Within r2SCAN+U, Y3MoO6 (R-3) is found to have a vibrational free energy at 50 K of 61 meV atom⁻¹, a vibrational free energy at 100 K of 60 meV atom⁻¹, a vibrational free energy at 200 K of 51 meV atom⁻¹, a vibrational free energy at 298 K of 35 meV atom⁻¹, a vibrational free energy at 600 K of -52 meV atom⁻¹ and a vibrational free energy at 1000 K of -224 meV atom⁻¹.